| Crystal | Space group | Functional | Result |
|---|---|---|---|
| CsI5 | Cmcm | r2SCAN+rVV10 | nearest neighbours (I–I) 2.81 Å; nearest neighbours (Cs–I) 3.77 Å |
| Fr2NaScBr6 | Fm-3m | r2SCAN+rVV10 | nearest neighbours (Sc–Br) 2.64 Å; nearest neighbours (Na–Br) 2.88 Å; nearest neighbours (Fr–Br) 3.90 Å |
| CrAsS | P2_13 | r2SCAN | nearest neighbours (As–S) 2.29 Å; nearest neighbours (Cr–S) 2.46 Å |
| Pt5AlGe | P4/mmm | r2SCAN | nearest neighbours (Pt–Ge) 2.53 Å; nearest neighbours (Pt–Al) 2.76 Å; nearest neighbours (Pt–Pt) 2.76 Å |
| Zr2ZnAl3 | P6_3/mmc | r2SCAN | nearest neighbours (Al–Al) 2.59 Å; nearest neighbours (Zn–Al) 2.65 Å; nearest neighbours (Zr–Al) 3.07 Å |
| orthorhombic Pr2NiO4 | Cmce | r2SCAN+U | nearest neighbours (Ni–O) 1.96 Å; nearest neighbours (Pr–O) 2.33 Å |
| Fe4OF7 | Cm | r2SCAN+U | nearest neighbours (Fe–O) 1.82 Å; nearest neighbours (Fe–F) 1.94 Å |
| CsRb(IO3)2 | Pm | r2SCAN | nearest neighbours (I–O) 1.81 Å; nearest neighbours (Rb–O) 3.11 Å; nearest neighbours (Cs–O) 3.21 Å |
| Cu2ZnGeTe2S2 | Fmm2 | r2SCAN | nearest neighbours (Cu–S) 2.30 Å; nearest neighbours (Ge–S) 2.33 Å; nearest neighbours (Zn–S) 2.43 Å; nearest neighbours (Cu–Te) 2.56 Å |
| Ca4PS2Cl | I4/mmm | r2SCAN | nearest neighbours (Ca–P) 2.75 Å; nearest neighbours (Ca–Cl) 2.86 Å; nearest neighbours (Ca–S) 2.87 Å |
| La3Pt2ZnIn3 | P-62m | r2SCAN | nearest neighbours (Zn–In) 2.82 Å; nearest neighbours (Pt–In) 2.99 Å; nearest neighbours (La–Pt) 3.12 Å |
| Mg2AuGaSe4 | I-42m | r2SCAN+rVV10 | nearest neighbours (Ga–Se) 2.41 Å; nearest neighbours (Mg–Se) 2.56 Å; nearest neighbours (Au–Se) 2.63 Å |
| SiC6N4H8F6 | Cmmm | r2SCAN+rVV10 | nearest neighbours (N–H) 1.03 Å; nearest neighbours (C–H) 1.08 Å; nearest neighbours (C–C) 1.40 Å; nearest neighbours (Si–F) 1.67 Å; nearest neighbours (H–F) 1.70 Å |
| NaLaTe2O8 | I-4 | r2SCAN | nearest neighbours (Te–O) 1.83 Å; nearest neighbours (La–O) 2.50 Å; nearest neighbours (Na–O) 2.54 Å |
| ZrTiPd2Cu2Al2 | P-4m2 | r2SCAN | nearest neighbours (Cu–Al) 2.63 Å; nearest neighbours (Ti–Cu) 2.63 Å; nearest neighbours (Pd–Al) 2.64 Å; nearest neighbours (Ti–Pd) 2.64 Å; nearest neighbours (Zr–Pd) 2.75 Å |
| SrNi2Si2 | Cmcm | r2SCAN | nearest neighbours (Ni–Si) 2.24 Å; nearest neighbours (Sr–Ni) 3.15 Å |
| Zr2Mn3Al | P63/mmc | r2SCAN | nearest neighbours (Mn–Mn) 2.55 Å; nearest neighbours (Mn–Al) 2.64 Å; nearest neighbours (Zr–Mn) 3.05 Å |
| CuRhAsO6 | Cc | r2SCAN+U | nearest neighbours (As–O) 1.83 Å; nearest neighbours (Rh–O) 1.91 Å; nearest neighbours (Cu–O) 1.99 Å |
| Ti2NbCu2Zn5 | P4/mbm | r2SCAN | nearest neighbours (Ti–Cu) 2.43 Å; nearest neighbours (Cu–Zn) 2.45 Å; nearest neighbours (Zn–Zn) 2.50 Å; nearest neighbours (Nb–Zn) 2.74 Å |
| RbGaAs2O7 | P-1 | r2SCAN | nearest neighbours (As–O) 1.66 Å; nearest neighbours (Ga–O) 1.96 Å; nearest neighbours (Rb–O) 2.86 Å |
| Li3SmDy2Se6 | C2/m | r2SCAN | nearest neighbours (Li–Se) 2.81 Å; nearest neighbours (Dy–Se) 2.86 Å; nearest neighbours (Sm–Se) 2.90 Å |
| Ba2MnSnO6 | Fm-3m | r2SCAN+U | nearest neighbours (Mn–O) 1.94 Å; nearest neighbours (Sn–O) 2.07 Å; nearest neighbours (Ba–O) 2.84 Å |
| ZnO | R3m | r2SCAN | nearest neighbours (Zn–O) 1.97 Å |
| Mg5Pd2ZnIn2 | P4/mbm | r2SCAN | nearest neighbours (Mg–Pd) 2.65 Å; nearest neighbours (Pd–In) 2.84 Å; nearest neighbours (Mg–Zn) 2.95 Å |